Q: What does r2SCAN+rVV10 give for gahnite (zinc aluminate)?
A: The ΔEf is -2.95 eV per atom.
Measurements on it find a formation enthalpy of -2071.1 kJ/mol (cubic, 298 K).

Q: What does r2SCAN+rVV10 give for Tl4ScIn3Se8 in R-3m, #166?
A: The ΔEf is -0.84 eV per atom.

Task: estimate the HSE result for lutetium oxide in R-3c, #167.
Answer: ΔEf -3.63 eV per atom
Measurements on Lu2O3 (Ia-3) find a formation enthalpy of -1878.2 kJ/mol (298.15 K).

Task: estimate the revTPSS result for IrPtZn2 in P4/mmm, #123.
Answer: ΔEf -0.37 eV per atom

Task: estimate the r²SCAN result for La2GeS in I41/amd.
Answer: ΔEf -1.75 eV per atom

Task: estimate the r2SCAN+rVV10 result for AcNbO4 in I4_1/a, #88.
Answer: ΔEf -3.46 eV per atom

Task: estimate the r²SCAN result for SrFe2Ni3 in P6/mmm, #191.
Answer: ΔEf 0.01 eV per atom

Task: estimate the r2SCAN+rVV10 result for Ba2Pa2Hf2N7 in P-4m2, #115.
Answer: ΔEf -1.70 eV per atom

Task: estimate the r²SCAN result for Hf10C6As5 in P6_3/mmc, #194.
Answer: ΔEf -1.00 eV per atom

Task: estimate the r2SCANh result for LaTiNbO6 in Pna21.
Answer: ΔEf -3.42 eV per atom

Task: estimate the r²SCAN result for lutetium carbodiimide in P6_322, #182.
Answer: ΔEf -0.91 eV per atom

Q: What does r2SCAN+rVV10 give for Na2(NH3)H2 in Cm?
A: The ΔEf is -0.27 eV per atom.